Computed values

Formula	Space group	System	experiment	Functional	Computed bandgap [eV]
zinc-blende indium phosphide (110) surface	F-43m	slab thickness = 8.4 Å	bulk InP (sphalerite, F-43m): band gap = 1.35 eV (at Γ)	HSE06@PBE	1.8
Ni2Cu3 (001) surface	Immm	slab thickness = 18.6 Å	-	vdW-DF-C09	0.0
BaCo2P2O8	R-3	-	-	PBE	0.0
WPSb (010) surface	Cmc21	slab thickness = 12.1 Å	-	LDA	0.0